rev-vdW-DF2 predicts that the decomposition of surface-bound PF$_{3}$ to surface-bound PF$_{2}$ and fluorine adatom on Ru(0001) has a d$_{TS}$(F-P), breaking bond of 2.11 Å, a ν‡ (magnitude of the imaginary frequency, fixed slab) of 185 cm⁻¹, a net QTAIM charge on the adsorbate in the transition state of -0.49 e and a ZPE correction to E$_{a}$,fwd of -0.05 eV.
rev-vdW-DF2 gives F–P bond cleavage in adsorbed PF on Rh(111), leaving F* and P* a d$_{TS}$(F-P), breaking bond of 2.08 Å, a ν‡ (magnitude of the imaginary frequency, fixed slab) of 202 cm⁻¹, a net QTAIM charge on the adsorbate in the transition state of -0.18 e and a ZPE correction to E$_{a}$,fwd of -0.04 eV.